Calculated properties

DFT (r2SCAN) gives Cu$_{3}$In$_{2}$Ge (No. 38) a V/N of 16.6 A^3/atom. DFT (PBEsol) predicts that Fe3Ni2 (P4/mmm) (-0.8% uniaxial strain along [100]) has a V/N of 10.8 A^3/atom. DFT (PBEsol) gives Zr3TiAs4 (P3m1) a V/N of 19.1 A^3/atom. DFT-LDA gives Xe (No. 225) a V/N of 50.1 A^3/atom. SevenNet-l3i5 (machine-learned potential) gives Mo$_{2}$Cr$_{2}$C$_{3}$ (No. 12) a V/N of 10.9 A^3/atom. vdW-DF gives HfNb$_{2}$WC$_{3}$ (No. 160) (at 6 GPa) a V/N of 12.6 A^3/atom. PET-OMAD-S (machine-learned potential) gives AgPbSeF (No. 129) (-2% biaxial strain in the (001) plane) a V/N of 19.3 A^3/atom. DFT (PBEsol) predicts that Ag1 Al4 Ir1 Sc2 (Amm2) (ε_biax = -1% in the (010) plane) has a V/N of 17.1 A^3/atom.